DFT results

Crystal  Case  Method  Remark  Result
β-Si$_3$N$_4$ (0001) with surface densities of 6.0 nm⁻² for NH$_2$ and 6.0 nm⁻² for NH  C atom (in C9H21O3Ti; bonded to H, O and 2 C; one of 3 alike) of the adsorbed product of the step N-H* + Ti(OiPr)4 → N-Ti(OiPr)3* + iPrOH, coverage 0.67 × 10¹⁴ cm⁻²  PBEsol ΔSCF on r2SCAN+rVV10 geometries  not checked against measurements; the product may have lower forms  core-level C 1s binding-energy shift (relative to C bonded to H, O and 2 C in gaseous Ti(OiPr)4) -1.14 eV
bare Ru(0001) slab  C atom (in C5H7CuO2; bonded to H and 2 C, and to Ru of the surface) of the adsorbed product of the step Cu(acac)2 → Cu(acac)* + acac*, coverage 0.99 × 10¹⁴ cm⁻²  PBEsol ΔSCF on r2SCAN+rVV10 geometries  not checked against measurements; the product may have lower forms  ΔBE(C 1s) vs. C bonded to 4 H in gas-phase CH$_4$, after adding the work function Φ of the adsorbate-free surface -1.52 eV
bare W(110) slab  C atom (bonded to 3 C) of intact adsorbed Ru(EtCp)2, coverage 0.88 × 10¹⁴ cm⁻²  PBEsol ΔSCF on r2SCAN+rVV10 geometries  not checked against measurements; partly dissociated, with a bond stretched by over 18%  core-level C 1s binding-energy shift (relative to C bonded to 3 C and Ru in gaseous Ru(EtCp)2, after adding the adsorbate-free surface's work function) -1.19 eV
SiO$_2$(101) (α-cristobalite, single SiOH: 4.9 nm⁻²)  C atom (in C2H5Al; bonded to 3 H and Al) of the adsorbed product of the step O-AlMe2* + H → O-AlMe(CH2)* + H2 (earlier: AlMe3 monomer binds at O-H and loses Me as CH4), coverage 0.61 × 10¹⁴ cm⁻²  r2SCAN ΔSCF on r2SCAN+rVV10 geometries  not checked against measurements; the product may have lower forms  ΔBE(C 1s) vs. C bonded to 3 H and Al in AlMe3(g) -0.29 eV; C 1s core-level shift in the initial-state approximation, referenced to C bonded to 3 H and Al in gaseous Al(CH3)3 0.34 eV; final-state (screening) part of the C 1s shift (relative to C bonded to 3 H and Al in gaseous AlMe3) -0.63 eV
a-HfO$_2$ (6.7 OH/nm²)  C atom (bonded to 4 C) of intact adsorbed tBuCOOH, coverage 0.84 × 10¹⁴ cm⁻²  r2SCAN ΔSCF on r2SCAN+rVV10 geometries  not checked against measurements; one small patch, and a learned potential made the glass; at best metastable, as a reacted form is lower  core-level C 1s binding-energy shift (relative to C bonded to 4 C in gaseous tBuCOOH) -0.76 eV; initial-state part of the C 1s shift (relative to C bonded to 4 C in gaseous tBuCOOH) 0.28 eV; final-state (screening) part of the C 1s shift (relative to C bonded to 4 C in gaseous tBuCOOH) -1.04 eV
Al$_2$O$_3$ (amorphous, bare surface)  C atom (in CH3; bonded to 3 H, and to Al of the surface) of reacted AlMe3 (split into C2H6Al (on Al and O) and CH3 (on Al)), coverage 0.90 × 10¹⁴ cm⁻²  PBEsol ΔSCF on r2SCAN+rVV10 geometries  not checked against measurements; one small patch, and a learned potential made the glass; other products may be lower  ΔBE(C 1s) vs. C bonded to 3 H and Al in AlMe3(g) -0.67 eV
bare Si(100), with buckled dimers (p(2×2))  C atom (bonded to 3 H and C) of intact adsorbed HNEtMe, coverage 0.85 per nm²  r2SCAN ΔSCF on r2SCAN+rVV10 geometries  not checked against measurements  core-level C 1s binding-energy shift (relative to C bonded to 3 H and C in gaseous HNEtMe) 0.04 eV; initial-state part of the C 1s shift (relative to C bonded to 3 H and C in gaseous HNEtMe) 1.68 eV; final-state (screening) part of the C 1s shift (relative to C bonded to 3 H and C in gaseous HNEtMe) -1.64 eV
Mo(110) with half a monolayer of O adsorbed at three-fold hollows in a (2×1) pattern  C atom (bonded to 2 H, C and S) of intact adsorbed EtSH, coverage 0.89 × 10¹⁴ cm⁻²  RPBE ΔSCF on r2SCAN+rVV10 geometries  not checked against measurements; at best metastable, as a reacted form is lower  core-level C 1s binding-energy shift (relative to C bonded to 2 H, C and S in gaseous EtSH, after adding the adsorbate-free surface's work function) -1.14 eV
clean (100)-oriented MgO surface  C atom (bonded to 2 H, O and C) of intact adsorbed EtOH, coverage 0.71 × 10¹⁴ cm⁻²  r2SCAN ΔSCF on r2SCAN+rVV10 geometries  not checked against measurements  core-level C 1s binding-energy shift (relative to C bonded to 2 H, O and C in gaseous EtOH) -1.00 eV; initial-state part of the C 1s shift (relative to C bonded to 2 H, O and C in gaseous EtOH) 0.13 eV; final-state (screening) part of the C 1s shift (relative to C bonded to 2 H, O and C in gaseous EtOH) -1.13 eV